DFT results

When the gas-phase reaction SiMe3Cl + H2O → SiMe3(OH) + HCl is calculated with transition-state theory on r²SCAN-D4//PBE0-D3(BJ) (remark: not checked against measurements; the barrier from the reactants' complex may be much higher), the lg(k′/s⁻¹) at 200 °C and 100 Pa coreactant partial pressure, pseudo-first-order is -8.4, the lg(k′/s⁻¹) at 300 °C and 100 Pa coreactant partial pressure, pseudo-first-order is -6.5 and the lg(k′/s⁻¹) at 400 °C and 100 Pa coreactant partial pressure, pseudo-first-order is -5.1.

When the gas-phase reaction GeMe4 + NH3 → GeMe3(NH2) + CH4 is calculated with transition-state theory on CCSD(T)//PBE0-D3(BJ) (remark: not checked against measurements; the barrier from the reactants' complex may be much higher), the lg(k′/s⁻¹) at 200 °C and 100 Pa coreactant partial pressure, pseudo-first-order is -23.0, the lg(k′/s⁻¹) at 300 °C and 100 Pa coreactant partial pressure, pseudo-first-order is -18.4 and the lg(k′/s⁻¹) at 400 °C and 100 Pa coreactant partial pressure, pseudo-first-order is -15.1.

When the gas-phase reaction AlMeCl2 + HF → AlFCl2 + CH4 is calculated with transition-state theory on CCSD(T)//PBE0-D3(BJ) (remark: not checked against measurements; the reactants first form a complex; the barrier from the reactants' complex may be much higher), the lg(k′/s⁻¹) at 200 °C and 100 Pa coreactant partial pressure, pseudo-first-order is 3.9, the lg(k′/s⁻¹) at 300 °C and 100 Pa coreactant partial pressure, pseudo-first-order is 3.7 and the lg(k′/s⁻¹) at 400 °C and 100 Pa coreactant partial pressure, pseudo-first-order is 3.6.

We ran transition-state theory on ωB97M(2)//PBE0-D3(BJ) on the gas-phase reaction SiHCl3 + NH3 → SiHCl2(NH2) + HCl (remark: not checked against measurements; the barrier from the reactants' complex may be much higher) and found that its lg(k′/s⁻¹) at 200 °C and 100 Pa coreactant partial pressure, pseudo-first-order is -3.8, its lg(k′/s⁻¹) at 300 °C and 100 Pa coreactant partial pressure, pseudo-first-order is -2.7 and its lg(k′/s⁻¹) at 400 °C and 100 Pa coreactant partial pressure, pseudo-first-order is -1.9.